[r2SCAN meta-GGA] ordered GaP0.25As0.25Sb0.5 (R3m): length of lattice vector a = 4.138 Å, lattice parameter c = 40.64 Å
[r2SCAN meta-GGA] CaCuAs (P31m): length of lattice vector a = 6.824 Å, lattice parameter c = 4.195 Å
[DFT (PBEsol)] Y2IrNi (P4/mmm): length of lattice vector a = 4.770 Å, lattice parameter c = 3.349 Å
[r2SCAN meta-GGA] SnS2 (Fd-3m), Mg substituting for Sn, 25% Mg: length of lattice vector a = 10.42 Å, average distance from the dopant site to its 6 nearest neighbors = 2.607 Å, volumetric strain based on volume per atom = -0.741 %
[r2SCAN+rVV10] MoSeTe (Imm2): length of lattice vector a = 3.422 Å, b = 27.59 Å, lattice parameter c = 5.907 Å
[r2SCAN meta-GGA] V3C2 (Cmcm): length of lattice vector a = 2.920 Å, b = 9.380 Å, lattice parameter c = 7.081 Å, crystallographic density Dx = 6.056 g cm⁻³, mean nearest-neighbour distance = 1.997 Å, mean nearest-neighbour (NN) distance of carbon for a coordination number of 6 = 2.087 Å
[r2SCAN meta-GGA] ordered Si0.5Ge0.5 (Pnnm), Sb at the Ge position (Sb_Ge), 1 in 16: length of lattice vector a = 5.566 Å, b = 7.882 Å, lattice parameter c = 3.937 Å, average distance from the dopant site to its 4 nearest neighbors = 2.596 Å, volumetric strain based on volume per atom = 1.305 %
[r2SCAN meta-GGA] Y3CoTe (P2_1/m): length of lattice vector a = 8.144 Å, b = 3.903 Å, lattice parameter c = 8.512 Å, crystallographic density Dx = 5.785 g cm⁻³, mean nearest-neighbour distance = 2.858 Å, interaxial angle β in the conventional cell = 105.9 °
[r2SCAN meta-GGA] ordered InAs0.4Sb0.6 (C2/m): length of lattice vector a = 13.99 Å, b = 4.161 Å, lattice parameter c = 10.39 Å
[DFT (PBEsol)] Cs2SnF6 (Fm-3m), K substituting for Cs, 12.5% K: length of lattice vector a = 9.082 Å, average distance from the dopant site to its 12 nearest neighbors = 3.155 Å, volumetric strain based on volume per atom = -2.105 %
[r2SCAN meta-GGA] Sc6InN7 (R-3): length of lattice vector a = 8.479 Å, lattice parameter c = 7.854 Å
[DFT (PBEsol)] Sr2IrCo (R3m): length of lattice vector a = 4.097 Å, lattice parameter c = 24.35 Å, crystallographic density Dx = 6.003 g cm⁻³, mean nearest-neighbour distance = 2.748 Å, mean nearest-neighbour (NN) distance of cobalt for a coordination number of 3 = 2.365 Å